AlCl3/wz-ZnO(10-10) (clean) (coverage 0.75 per nm², intact) was studied in r2SCAN+rVV10, where its adsorbate net charge from Bader analysis equals 0.27 e and its ΔE_vac on adsorption equals 0.40 eV. AlCl3 on the 0.25 ML hcp-O (2×2) precovered Ru(0001) surface (coverage 0.99 per nm², intact) was studied in r2SCAN+rVV10, where its adsorbate net charge from Bader analysis equals 0.15 e and its work function change upon adsorption equals 0.65 eV.